TlCl$_2$Br in Cm, #8 by HSE06+D3 => lowest optical phonon at the zone centre (negative if imaginary) 35.97 cm⁻¹
ZnMgSe$_2$ in P$\bar{4}$m2, #115, +0.75% shear strain between [100] and [001] by DFT (r2SCAN) => energy relative to the unstrained cell 0.133 meV/atom, shear stress 0.228 GPa
Sc6SiGe2Se3 in C2/m by PET-OMat-S (machine-learned potential) => bulk modulus 73 GPa
wurtzite beryllium sulfide in P6$_3$mc, #186, -0.75% biaxial strain in the (11-20) plane by DFT (r2SCAN) => lowest optical phonon at the zone centre (negative if imaginary) 164.6 cm⁻¹
calcium peroxide (CaO$_2$) in Immm, #71 by GLLB-SC => calculated smallest direct gap 4.705 eV
manganese gallate (MnGa$_2$O$_4$) in P$\bar{3}$m1, #164 by TASK (remark: not the ground state) => net magnetic moment 0.7 μB/atom
ZnIn2SnN4 in I-4 by MACE-MPA-0+D3(BJ) (machine-learned potential) => lowest optical phonon at the zone centre (negative if imaginary) 116.8 cm⁻¹
ZnPb$_4$S$_3$Se$_2$ in I4mm, #107 by DFT (r2SCAN) => calculated smallest direct gap 1.230 eV
SnPb$_2$MgSe$_4$ in C2/m, #12 by DFT (r2SCAN) (remark: without LO-TO splitting) => highest zone-center phonon frequency 192 cm-1
Na2MgZrS4 in P2/m by DFT-PBEsol => bulk modulus 53 GPa
GaFe in Pm$\bar{3}$m, #221 by GW (G0W0@PBEsol) => calculated band gap 0.0 eV
CrMoV2 in F-43m, (001) in-plane biaxial strain of -1.5% by HSE12s => volume 13 Å³/atom